Simulation summary

## ZrS2 (space group Pbcn)
SevenNet-0 (machine-learned potential) results
volume: 23.1 A^3/atom